Calculated properties

Formula & Symmetry & Theory & Total magnetic moment per atom [μB/atom] \\
\hline
AsO2 & Pnma & r²SCAN+rVV10 & 0.0 \\